DFT results

According to HSE06, the Mg_B defect in hexagonal boron nitride (total magnetic moment 1 μB for q = 0 and 0 μB for q = -1) (remark: it has rearranged away from the named sites; such energies were too low in their lab check) has a vertical emission energy if radiative (electron capture at charge 0) of 3.04 eV, a vertical photoionization energy (electron release from charge -1) of 4.28 eV, a vertical emission energy if radiative (hole capture at charge -1) of 1.27 eV and a vertical photoionization energy (hole release from charge 0) of 2.50 eV.
According to r²SCAN, the Li_Be defect in wurtzite beryllium monoxide (total magnetic moment 2 μB for q = +1 and 1 μB for q = 0) (remark: one charge would lose its carrier to a band; depends on the cell's size; such energies were too low in their lab check) has a vertical emission energy if radiative (electron capture at charge +1) of 8.34 eV and a vertical photoionization energy (hole release from charge +1) of 0.22 eV.
At the DD-r2SCAN level, the (S_O–Sn_Si) defect complex in α-quartz silicon(IV) oxide (N↑ − N↓ equivalent to 1 μB at q = +3 and 0 μB at q = +2, higher-lying local minimum at q = +3) (remark: it has rearranged away from the named sites; one charge is never the lowest (negative U); an unsure charge correction; such values missed their lab check) shows a vertical emission energy if radiative (electron capture at charge +3) of 7.41 eV, a vertical photoionization energy (electron release from charge +2) of 10.09 eV, a vertical emission energy if radiative (hole capture at charge +2) of 0.49 eV and a vertical photoionization energy (hole release from charge +3) of 3.18 eV.
According to HSE06, the Bi_Y defect in cubic yttrium sesquioxide (Y sublattice position coordinated by 6 O atoms, mean separation 2.28 Å, total spin magnetization 0 μB (charge state +2), 1 μB (charge state +1)) (remark: one charge is never the lowest (negative U); the host also self-traps holes; such energies were too low in their lab check) has a vertical emission energy if radiative (hole capture at charge +1) of 0.66 eV and a vertical photoionization energy (hole release from charge +2) of 3.33 eV.
According to r²SCAN, the Li_Al defect in alpha-aluminum(III) oxide (total magnetic moment 1 μB for q = -1 and 0 μB for q = -2) (remark: less sure for a partly filled level; such energies were too low in their lab check) has a vertical emission energy if radiative (electron capture at charge -1) of 5.69 eV and a vertical photoionization energy (hole release from charge -1) of 1.46 eV.
According to DD-r2SCAN, the (Si_Ga–V_In) defect complex in indium gallium zinc oxide (InGaZnO4) [P2/m, #10] (cation-ordered structure, In site coordinated by 6 O, average distance 2.19 Å, total magnetic moment 1 μB for q = -1 and 0 μB for q = -2) (remark: such values missed their lab check) has a vertical emission energy if radiative (electron capture at charge -1) of 0.83 eV, a vertical photoionization energy (electron release from charge -2) of 3.35 eV, a vertical emission energy if radiative (hole capture at charge -2) of 0.73 eV and a vertical photoionization energy (hole release from charge -1) of 3.25 eV.
According to r²SCAN, the C_O defect in monoclinic zirconium(IV) oxide (O sublattice position coordinated by 4 Zr atoms, mean separation 2.21 Å, total spin magnetization 1 μB (charge state -1), 0 μB (charge state -2)) (remark: one charge is never the lowest (negative U); the host also self-traps holes; such energies were too low in their lab check) has a vertical emission energy if radiative (hole capture at charge -2) of 1.25 eV and a vertical photoionization energy (hole release from charge -1) of 2.97 eV.
At the r²SCAN level, the (Si_C–O_i) defect complex in 4H-carborundum (quasi-cubic (k) C site, total magnetic moment 0 μB for q = +2 and 1 μB for q = +1, metastable configuration for q = +2) (remark: one charge is never the lowest (negative U); such energies were too low in their lab check) shows a vertical emission energy if radiative (electron capture at charge +2) of 0.56 eV and a vertical photoionization energy (hole release from charge +2) of 2.05 eV.
At the HSE06 level, the (Ti_Hf–V_O) defect complex in monoclinic hafnium(IV) oxide [P21/c, #14] (O sublattice position coordinated by 3 Hf atoms, mean separation 2.08 Å, total spin magnetization 1 μB (charge state +1), 2 μB (charge state 0)) (remark: such energies were too low in their lab check) shows a vertical emission energy if radiative (electron capture at charge +1) of 0.49 eV and a vertical photoionization energy (electron release from charge 0) of 2.59 eV.
According to HSE06, the (B_Si–Ga_Si) defect complex in elemental silicon (Si) (total magnetic moment 0 μB for q = 0 and 1 μB for q = -1) (remark: the spin is unsure; such energies were too low in their lab check) has a vertical emission energy if radiative (electron capture at charge 0) of 0.50 eV and a vertical photoionization energy (hole release from charge 0) of 0.64 eV.
According to DD-r2SCAN, the (Si_N–H_i) defect complex in beta-trisilicon tetranitride (nitrogen site having 3 silicon neighbours, mean distance 1.74 Å, excess of spin-up over spin-down worth 1 μB at charge -1 and 0 μB at charge -2, charge -2 relaxed to a metastable form) (remark: one charge is never the lowest (negative U); the pair isn't bound at some charges; such values missed their lab check) has a vertical emission energy if radiative (electron capture at charge -1) of 0.70 eV, a vertical photoionization energy (electron release from charge -2) of 2.87 eV, a vertical emission energy if radiative (hole capture at charge -2) of 4.08 eV and a vertical photoionization energy (hole release from charge -1) of 6.25 eV.
At the HSE06 level, the Ni_Al defect in rhombohedral lanthanum aluminium oxide (total magnetic moment 0 μB for q = +1 and 1 μB for q = 0) (remark: such energies were too low in their lab check) shows a vertical emission energy if radiative (electron capture at charge +1) of 3.03 eV, a vertical photoionization energy (electron release from charge 0) of 5.33 eV, a vertical emission energy if radiative (hole capture at charge 0) of 0.14 eV and a vertical photoionization energy (hole release from charge +1) of 2.44 eV.
At the HSE06 level, the (As_Ge–C_Ge) defect complex in germanium (Ge) (total magnetic moment 1 μB for q = 0 and 0 μB for q = -1) (remark: the pair isn't bound at some charges; such energies were too low in their lab check) shows a vertical emission energy if radiative (electron capture at charge 0) of 0.07 eV, a vertical photoionization energy (electron release from charge -1) of 0.33 eV, a vertical emission energy if radiative (hole capture at charge -1) of 0.46 eV and a vertical photoionization energy (hole release from charge 0) of 0.72 eV.
According to HSE06, the Cr_Ti defect in antiferrodistortive strontium titanium trioxide (total magnetic moment 2 μB for q = 0 and 3 μB for q = -1) (remark: depends on the cell's size; may include a distortion of the host itself; such energies were too low in their lab check) has a vertical emission energy if radiative (electron capture at charge 0) of 0.85 eV, a vertical photoionization energy (electron release from charge -1) of 3.10 eV, a vertical emission energy if radiative (hole capture at charge -1) of 0.25 eV and a vertical photoionization energy (hole release from charge 0) of 2.50 eV.
At the HISS level, the Sc_Zn defect in zinc telluride (ZnTe) (total magnetic moment 0 μB for q = +1 and 1 μB for q = 0) (remark: such values missed their lab check) shows a vertical emission energy if radiative (electron capture at charge +1) of 0.74 eV, a vertical photoionization energy (electron release from charge 0) of 1.17 eV, a vertical emission energy if radiative (hole capture at charge 0) of 1.46 eV and a vertical photoionization energy (hole release from charge +1) of 1.89 eV.
At the HISS level, the N_O defect in cubic diindium trioxide (total magnetic moment 2 μB for q = +3 and 1 μB for q = +2) (remark: such values missed their lab check) shows a vertical emission energy if radiative (electron capture at charge +3) of 0.22 eV and a vertical photoionization energy (electron release from charge +2) of 3.21 eV.
At the HISS level, the (Ge_Ga–V_N) defect complex in gallium mononitride (GaN) (total magnetic moment 1 μB for q = +1 and 0 μB for q = 0) (remark: such values missed their lab check) shows a vertical emission energy if radiative (electron capture at charge +1) of 0.45 eV, a vertical photoionization energy (electron release from charge 0) of 1.75 eV, a vertical emission energy if radiative (hole capture at charge 0) of 2.31 eV and a vertical photoionization energy (hole release from charge +1) of 3.61 eV.
According to HISS, the Al_N defect in aluminium nitride (AlN) (total magnetic moment 2 μB for q = +2 and 3 μB for q = +1) (remark: such values missed their lab check) has a vertical emission energy if radiative (electron capture at charge +2) of 1.90 eV, a vertical photoionization energy (electron release from charge +1) of 4.59 eV, a vertical emission energy if radiative (hole capture at charge +1) of 2.03 eV and a vertical photoionization energy (hole release from charge +2) of 4.72 eV.
According to DD-r2SCAN, the V_Hf defect in ordered Hf0.5Zr0.5O2 [Pc, #7] (total magnetic moment 1 μB for q = -1 and 0 μB for q = -2) (remark: the host also self-traps holes; such values missed their lab check) has a vertical emission energy if radiative (hole capture at charge -2) of 0.70 eV and a vertical photoionization energy (hole release from charge -1) of 3.87 eV.
At the DD-r2SCAN level, Fe on Ge's site in rutile GeO2 [P42/mnm] (net spin 4 μB at charge 0 and 5 μB at charge -1, in a metastable form at charge 0) (remark: such values missed their lab check) shows a vertical emission energy if radiative (electron capture at charge 0) of 2.65 eV, a vertical photoionization energy (electron release from charge -1) of 4.71 eV, a vertical emission energy if radiative (hole capture at charge -1) of 0.29 eV and a vertical photoionization energy (hole release from charge 0) of 2.35 eV.
At the HISS level, the Re_Ti defect in rutile (titanium(IV) oxide) (total magnetic moment 0 μB for q = +3 and 1 μB for q = +2) (remark: depends on the cell's size; such values missed their lab check) shows a vertical emission energy if radiative (electron capture at charge +3) of 0.99 eV and a vertical photoionization energy (electron release from charge +2) of 3.17 eV.
At the r²SCAN level, the P_i defect in gallium monophosphide (GaP) (N↑ − N↓ equivalent to 0 μB at q = +1 and 1 μB at q = 0, higher-lying local minimum at q = +1) (remark: such energies were too low in their lab check) shows a vertical emission energy if radiative (electron capture at charge +1) of 1.44 eV and a vertical photoionization energy (hole release from charge +1) of 0.41 eV.
At the r²SCAN level, the C_O defect in zinc monoxide (ZnO) (N↑ − N↓ equivalent to 1 μB at q = +3 and 0 μB at q = +2, higher-lying local minimum at q = +3) (remark: one charge is never the lowest (negative U); such energies were too low in their lab check) shows a vertical emission energy if radiative (electron capture at charge +3) of 0.34 eV and a vertical photoionization energy (hole release from charge +3) of 0.92 eV.
According to DD-r2SCAN, the H_i defect in zircon-type ZrSiO4 (N↑ − N↓ equivalent to 1 μB at q = 0 and 0 μB at q = -1, higher-lying local minimum at q = 0) (remark: one charge is never the lowest (negative U); such values missed their lab check) has a vertical emission energy if radiative (electron capture at charge 0) of 0.88 eV, a vertical photoionization energy (electron release from charge -1) of 5.66 eV, a vertical emission energy if radiative (hole capture at charge -1) of 2.02 eV and a vertical photoionization energy (hole release from charge 0) of 6.80 eV.
At the DD-r2SCAN level, the Sn_Zn defect in zinc monoselenide (ZnSe) (total magnetic moment 1 μB for q = +1 and 0 μB for q = 0) (remark: such values missed their lab check) shows a vertical emission energy if radiative (electron capture at charge +1) of 0.70 eV, a vertical photoionization energy (electron release from charge 0) of 1.57 eV, a vertical emission energy if radiative (hole capture at charge 0) of 1.24 eV and a vertical photoionization energy (hole release from charge +1) of 2.11 eV.
At the HISS level, the C_O defect in hexagonal lanthanum sesquioxide (N↑ − N↓ equivalent to 1 μB at q = +5 and 0 μB at q = +4, higher-lying local minimum at q = +4) (remark: one charge is never the lowest (negative U); an unsure charge correction; the host also self-traps holes; such values missed their lab check) shows a vertical emission energy if radiative (hole capture at charge +4) of 1.25 eV and a vertical photoionization energy (hole release from charge +5) of 4.60 eV.
According to r²SCAN, interstitial O in β-Ga2O3 [C2/m] (net spin 0 μB at charge 0 and 1 μB at charge -1, in a metastable form at charge 0) (remark: one charge is never the lowest (negative U); the host also self-traps holes; such energies were too low in their lab check) has a vertical emission energy if radiative (hole capture at charge -1) of 0.24 eV.